First-principles data

r²SCAN with semicore states run on amorphous InGaZnO_x (In/Ga/Zn molar ratio 4/1/1), O atom (bonded to 2 In and 2 Ga at 1.86 to 2.29 Å), defect-free, melt-quenched sample 1 (remark: such values missed their lab check; a learned potential made the glass) finished: ¹⁷O quadrupolar coupling constant C_Q = -2.46 MHz
ωB97M-V/SMD//B3LYP-D4 with no outer waters run on aqueous species Mn(HO₂)(H₂O)₅⁺, octahedral, sextet, ligand bound by 1 O, protonated at O; ligand, in any protonation state: peroxide finished: partial charge on Mn from IAO population analysis = 1.45 e, IAO fragment charge of the HO₂ ligand = -0.77 e, average IAO charge per water ligand = 0.07 e, IAO charge on the most positive H = 0.433 e, spin population ρ_s(Mn) = 4.79
DFT (r2SCAN) run on tetragonal Al₃Ru₂ (I4/mmm), magnesium at the aluminum position (MgAl), Wyckoff position 4e (Al) finished: relaxation volume in a 245-site supercell = 3.1 Å3, shortest defect–Ru distance = 2.59 angstrom, Bader net charge of the magnesium atom forming the defect = 1.59 e
DFT (r2SCAN) run on hexagonal ruthenium metal (P6₃/mmc), decohesion at a (0001) layer of interstitial hydrogen atoms, 1 H per primitive in-plane unit cell (planar density 15.79 × 10¹⁴ cm⁻²), electrically neutral cell, fracture plane between layers originally 2.13 Å apart (remark: not checked against measurements) finished: energy per unit cross-sectional area to cleave into two relaxed surfaces = 3.36 J/m²
RPBE on rescaled r²SCAN geometries run on tetragonal copper dialuminide (I4/mcm), freestanding 0.75-nm-thick (101)-oriented thin film, 12 atomic layers, Al termination top and bottom, bulk-truncated d_12(Al–Cu) = 0.34 Å finished: g(E_F), electronic density of states per atom at the Fermi level = 0.333 states/(eV atom)
LDA on rescaled PBEsol geometries run on cubic tungsten (Im3̄m), [11̄0] step on the (110) surface, no reconstruction, monolayer-high, from the (9 9 2̄) vicinal surface with 14.2 Å wide terraces (remark: such dipoles came out smaller than the few measured ones) finished: step-edge dipole p_step per unit cell along the step (positive if the work function drops) = 0.336 D
r²SCAN-D4//ωB97X-D3(BJ) run on the gas-phase dissociative electron attachment e⁻ + EtC≡CEt → CH3CH2CCCH2CH2 + H⁻, parent molecule: 3-hexyne (remark: not checked against measurements) finished: 0 K thermochemical limit for the reaction = 3.42 eV
LAK on r²SCAN geometries run on amorphous In-Ga-Zn oxide (In:Ga:Zn = 10:1:1), In atom (bonded to 6 O; to 5 O without the defect; 3.52 Å from the defect) at an O vacancy (charge +2; the missing O was bonded to 3 In; nearest metals In at 2.3 Å, In at 2.3 Å, In at 2.5 Å, In at 3.1 Å and In at 3.2 Å) (remark: such values missed their lab check, which had only other elements; a learned potential made the glass) finished: C_Q (e²qQ/h) of ¹¹⁵In = -107 MHz